First-principles data

hybrid DFT (HSE06) gives the N_{O}-v_{O} associate in MgO (charge 0, spin 1/2, about C2v symmetry, nucleus: Mg with 1 N at 2.04 Å and 4 O at 2.04 to 2.13 Å, 3.14 Å from the atom with the most spin, mean of 2 alike) (remark: the isotropic part lacks core polarization) a smallest-magnitude principal value of the ²⁵Mg hyperfine tensor of -1.11 MHz, a ²⁵Mg HFC principal component Aii (middle in magnitude) of -1.14 MHz and a principal value of A(²⁵Mg) with the greatest magnitude of -4.32 MHz.